Simulation summary

DD-RSH-CAM predicts that substitutional Si on the Al site in silver aluminium oxide [P6$_3$/mmc, No. 194] (remark: further charges may be stable) has a transition level above valence band (+1/0) of 3.46 eV and a transition level below conduction band (+1/0) of 0.07 eV.
r2SCAN with HSE06 band edges gives substitutional Nb on the Mo site in In$_6$MoO$_{12}$ [R$\bar{3}$, No. 148] a transition level above valence band (+1/-1) of 1.00 eV and a transition level below conduction band (+1/-1) of 2.67 eV.
r2SCAN+rVV10 with HSE06 band edges gives an In interstitial in AsIn$_3$Se$_6$ [P$\bar{1}$, No. 2] (remark: further charges may be stable) a transition level above valence band (+3/+1) of 0.64 eV and a transition level below conduction band (+3/+1) of 0.77 eV.
HSE06 predicts that Y on Ca's site in Ca3N2 [R-3c] (remark: further charges may be stable) has a transition level above valence band (+1/0) of 1.70 eV and a transition level below conduction band (+1/0) of 0.02 eV.
HSE06 predicts that a N interstitial in alpha-phosphorus(V) nitride [C2/c, No. 15] has a transition level above valence band (+1/0) of 1.89 eV, a transition level below conduction band (+1/0) of 3.16 eV, a transition level above valence band (0/-1) of 2.74 eV, a transition level below conduction band (0/-1) of 2.31 eV, a transition level above valence band (-1/-3) of 2.76 eV and a transition level below conduction band (-1/-3) of 2.30 eV.
HSE06 gives Al on Ge's site in 4H-Ge [P63/mmc] (site 4e at 0 0 0.09) a transition level above valence band (0/-1) of 0.02 eV and a transition level below conduction band (0/-1) of 0.55 eV. Experimentally, Ge (Fd-3m) has a defect level above the valence band of 0.0102 eV (for Al, acceptor, ionization energy) and a defect level above the valence band of 0.01 eV (for Al, acceptor, substitutional).
HSE06 predicts that substitutional Sr on the Si site in 3C-carborundum has a transition level above valence band (-1/-2) of 2.09 eV and a transition level below conduction band (-1/-2) of 0.14 eV.
r2SCAN with HSE06 band edges gives F on O's site in AuOF [R-3] a transition level above valence band (+1/0) of 1.87 eV, a transition level below conduction band (+1/0) of 1.36 eV, a transition level above valence band (0/-1) of 2.82 eV and a transition level below conduction band (0/-1) of 0.41 eV.
HSE06 gives substitutional Co on the Zn site in MoO$_7$TeZn$_2$ [P2$_1$, No. 4] (crystallographic site 2a located at 0.02, 0, 0.26) a transition level above valence band (+1/0) of 1.38 eV and a transition level below conduction band (+1/0) of 3.42 eV.
HSE06 predicts that substitutional Li on the Sr site in O$_8$RhSr$_4$Ta [Cmmm, No. 65] (4j site at (0, 0.15, 0.5)) (remark: further charges may be stable) has a transition level above valence band (0/-1) of 0.61 eV and a transition level below conduction band (0/-1) of 2.88 eV.
r2SCAN with HSE06 band edges gives substitutional Al on the Mg site in Mg$_2$N$_3$Nb [C2/c, No. 15] (remark: further charges may be stable) a transition level above valence band (+1/0) of 2.29 eV and a transition level below conduction band (+1/0) of 0.02 eV.
r2SCAN with HSE06 band edges gives substitutional Co on the Mg site in rock salt magnesium monoxide a transition level above valence band (+2/+1) of 0.82 eV, a transition level below conduction band (+2/+1) of 5.72 eV, a transition level above valence band (+1/0) of 2.41 eV, a transition level below conduction band (+1/0) of 4.13 eV, a transition level above valence band (0/-1) of 4.91 eV and a transition level below conduction band (0/-1) of 1.63 eV.
HSE06 predicts that a Sb-site vacancy in BiO$_6$SbSn [P312, No. 149] (remark: further charges may be stable) has a transition level above valence band (-3/-5) of 1.43 eV and a transition level below conduction band (-3/-5) of 2.01 eV.
HSE06 gives a Sc-on-Si antisite in thortveitite (scandium pyrosilicate) a transition level above valence band (+1/0) of 0.43 eV, a transition level below conduction band (+1/0) of 5.96 eV, a transition level above valence band (0/-1) of 1.11 eV and a transition level below conduction band (0/-1) of 5.28 eV.
HSE06 gives H at an interstitial site in N$_2$SiSr [P2$_1$/c, No. 14] a transition level above valence band (+1/-1) of 2.35 eV and a transition level below conduction band (+1/-1) of 1.72 eV.
HSE06 predicts that substitutional Pr on the Ba site in BaBi$_4$Mg$_5$ [P$\bar{3}$m1, No. 164] (remark: 4f levels left out) has a transition level above valence band (+1/0) of 0.59 eV and a transition level below conduction band (+1/0) of 0.00 eV.